DFT results

Compound; Case; Functional; Remark; Electron affinity (from the bulk band edge, polarization's positive face) [eV]; Electron affinity (from the bulk band edge, polarization's negative face) [eV]
freestanding Hf₀.₅Zr₀.₅O₂ membrane with (011) faces and 8 cation layers, derived from the polar oIII polymorph (Pca2_1); polar axis c, Hf and Zr in alternate planes, with 4 H2O taken up on each face and 1 × (H⁺ taken off on the positive face and H⁺ added on the negative face) per 37 Å² cell; one-shot HSE06 on r2SCAN+rVV10 orbitals and geometries; "not checked against measurements; some molecules are loosely bound and turn easily; sensitive to the arrangement of H; the k-mesh can miss a band edge"; 1.51; 1.32